{"compound": "Pt(CO)2 + Cl⁻ channel of DEA to gaseous PtCl(CO)2", "method": "CCSD(T)//ωB97X-D3(BJ)", "remark": "not checked against measurements", "thermodynamic threshold energy at 0 K [eV]": -1.57}
{"compound": "Lu-substituted wurtzite GaN (16.7% cation-site substitution)", "system": "(0001) layer biaxially strained by +3%, one quasi-random Ga40Lu8N48 structure, one polar domain", "method": "DFT-PBEsol", "remark": "not checked against measurements", "elastic stiffness coefficient c11 (Voigt notation) [GPa]": 251, "elastic stiffness coefficient c12 (Voigt notation) [GPa]": 97, "elastic stiffness coefficient c13 (Voigt notation) [GPa]": 97, "elastic stiffness coefficient c33 (Voigt notation) [GPa]": 231, "elastic stiffness coefficient c44 (Voigt notation) [GPa]": 85}
{"compound": "gaseous Si(nBu)F2", "system": "name: butyldifluorosilicon", "method": "ωB97M-V//ωB97X-D3(BJ)", "cation relaxation energy (E_relaxed − E_neutral geometry) [eV]": -1.51, "E(anion//anion) − E(anion//neutral) [eV]": -0.69}
{"compound": "one Ag atom replacing one Si atom 4.1 Å under the Si-terminated (10-12) face of NbSi2", "method": "BEEF-vdW on rescaled rev-vdW-DF2 geometries", "remark": "the same calculation in rev-vdW-DF2 missed its lab check on pure metals", "E_sub (Ag replacing Si, solid Ag and Si as references) [eV]": 2.64}
{"compound": "substitutional yttrium at the Hf site in the 180° polarization domain wall lying on (100) in Pca2_1 HfO2", "system": "DW type: tetragonal pattern conserved with no polar-layer offset, charge: -1, defect position in nonpolar parent cell: (0, 0, 0), DW area per defect: 51 Å²", "method": "r2SCAN+rVV10", "remark": "not checked against measurements; the fixed cell favours places midway through a step; uncorrected for its images' field, which can attract the wall", "binding energy of the defect to the domain wall, positive for attraction [eV]": 0.078}
{"compound": "the reaction SiHCl2* → SiHCl* + Cl* on Si-terminated PtSi(011) (axes b < a < c)", "method": "RPBE//rev-vdW-DF2", "remark": "no saddle was found on the path", "activation energy along the proposed path, from the adsorbed reactant [eV]": 0.57}
{"compound": "hexagonal La2O3", "system": "O vacancy (V_O), at the O site with 4 La neighbors (average distance 2.39 Å), spin moment 1 μB in the -1 charge state and 2 μB in the -2 charge state, with the -1 charge state in a metastable structure", "method": "DFT-r2SCAN", "remark": "one charge is never the lowest (negative U); the spin is unsure; a real capture probably passes through an excited state; such barriers missed their lab check, and real ones can be far lower", "classical barrier to electron trapping by the defect in charge state -1, from configuration-coordinate curves [eV]": 0.08}
{"compound": "*CH2NHC → *CHNHC + *H over Ir(111)", "method": "harmonic transition-state theory on rev-vdW-DF2", "remark": "this method missed its lab check on barriers", "lg(k_fwd/s⁻¹) at 200 °C": 6.7, "lg(k_fwd/s⁻¹) at 300 °C": 7.9, "lg(k_fwd/s⁻¹) at 400 °C": 8.7, "log10(k_rev/s⁻¹) at 300 °C, per site at unit coverages": 7.4}